O vacancy with 2 added H atoms near the amorphous SiO2/amorphous InGaZnO4 interface (a-SiO2 side of interface 2, d = 5.6 Å) was studied in HSE06 (remark: one site in one model; a metastable level; this method missed its lab check), where its Et − Ev (+2/0), a-InGaZnO4 equals 1.71 eV.
near-interface N_O in an a-Al2O3/a-InGaZnO4 stack (a-InGaZnO4 side, 0.6 Å from interface 2, local coordination 1 Al + 1 Ga + 1 In) was studied in TASK (remark: one site in one model; one charge is only metastable; the glass itself may hold the carrier; includes a wider rearrangement of the stack; not converged with the cell's size; an unsure charge correction; the same calculation in HSE06 missed its lab check), where its Et − Ev (+2/+1), a-InGaZnO4 equals -0.70 eV.
Within HISS, substitutional tin (Sn_Ga) with additional hydrogen near the a-HfO2/a-InGaZnO4 heterointerface (a-InGaZnO4 side of interface 1, d = 1.2 Å) (remark: one site in one model; one charge is only metastable; includes a wider rearrangement of the stack; an unsure charge correction; the same calculation in HSE06 missed its lab check) is found to have an Et − Ev (+2/+1), a-InGaZnO4 of 5.20 eV.